In2AsSb (R-3m) | HSE | mean density of states in a window of roughly ±0.2 eV centred on EF: 0.425 states/eV per atom | ⟨vF⟩: 9.379 10⁵ m/s
PbSn2Si (P-6m2), cell parameters taken from Sn2GeSi | HSE | mean density of states in a window of roughly ±0.2 eV centred on EF: 0.146 states/eV per atom
AlFeGe (P4/nmm), sheared by +6.75% between the [110] and [001] axes | HSE | mean density of states in a window of roughly ±0.2 eV centred on EF: 0.301 states/eV per atom | E_strained − E_unstrained: 13.87 meV/atom | σ_shear: 4.707 GPa
Pd2CoRhAs2 (P-4m2) | HSE | mean density of states in a window of roughly ±0.2 eV centred on EF: 0.129 states/eV per atom
Tl2PBi (I-42d) | optB88-vdW | mean density of states in a window of roughly ±0.2 eV centred on EF: 0.152 states/eV per atom
PdZr2Si2 (P4/mbm) | r²SCAN | mean density of states in a window of roughly ±0.2 eV centred on EF: 0.369 states/eV per atom
ZrHfSe2Te2 (Cm) | optB88-vdW | mean density of states in a window of roughly ±0.2 eV centred on EF: 0.166 states/eV per atom
Co3RuZr2 (R-3m) | GGA-PBEsol | mean density of states in a window of roughly ±0.2 eV centred on EF: 1.141 states/eV per atom | Voigt–Reuss–Hill shear modulus: 90.09 GPa | E_Hill: 237.2 GPa | C11: 339.1 GPa | C12: 152.8 GPa | C13: 149.9 GPa
Rh3Sc (P63/mmc) | r²SCAN | mean density of states in a window of roughly ±0.2 eV centred on EF: 0.699 states/eV per atom
Zn2AuTa (Fm-3m) | HSEsol+SOC | mean density of states in a window of roughly ±0.2 eV centred on EF: 0.417 states/eV per atom | ⟨vF⟩: 3.802 10⁵ m/s
CuAl7 (Fmmm), on the lattice of AgAl7 | r²SCAN | mean density of states in a window of roughly ±0.2 eV centred on EF: 0.336 states/eV per atom
RuNb2 (P-3m1) | r²SCAN | mean density of states in a window of roughly ±0.2 eV centred on EF: 0.433 states/eV per atom